First-principles data

Pb3ZnSe2Te2 (space group R-3m), cell parameters taken from Pb3CdSe2Te2; HSE06; theoretical band gap: 0.6 eV
TaNbN2 (space group Cmc21); LDA; volume per atom: 10 Å3/atom
Gd2AsO2 (space group I4/mmm); SevenNet-l3i5 (machine-learned potential); volume per atom: 19 Å3/atom
SrLiBi (space group P-6m2); HSE06 (remark: without LO-TO splitting); highest optical phonon frequency at Γ: 364 cm⁻¹
HgZn4SeTe4 (space group Cm); PBEsol (remark: without LO-TO splitting); highest optical phonon frequency at Γ: 208 cm⁻¹
RuIn3 (space group P42/mnm), biaxial ε_∥ = +1%, (110) plane; HSE03; theoretical min. direct gap: 0.871 eV
BaYCu2Ge2 (space group P-3m1); r2SCAN; ρ × λ parallel to the c axis: 28.26 10⁻¹⁶ Ω m²
ZrSn2S2Se4 (space group P3m1); HSE12s; theoretical band gap: 1.2 eV